Compound, Space group, System, Method, Remark, ⁷³Ge A-tensor principal component with the smallest absolute value [MHz], ⁷³Ge principal hyperfine coupling constant of intermediate magnitude [MHz], Principal ⁷³Ge HFCC of greatest magnitude [MHz]
zinc blende SiGe, -, "point defect Mn_{Si}, an ordered alloy, charge +1, spin 1, about Td symmetry, nucleus: Ge with 4 Si at 2.40 to 2.41 Å, 6.07 Å from the atom with the most spin, mean of 12 alike", HSE06 hybrid DFT, may be spin-contaminated; the isotropic part lacks core polarization, -0.48, -0.50, 2.00
rutile GeO2, P42/mnm, "N on O's site next to a vacancy of O, charge 0, spin 1/2, about C2v symmetry, nucleus: Ge with 6 O at 1.87 to 1.92 Å, 5.33 Å from the atom with the most spin, mean of 4 alike", HSE06 hybrid DFT, this charge is never the stable one; the isotropic part lacks core polarization, -9.90, -9.92, -10.2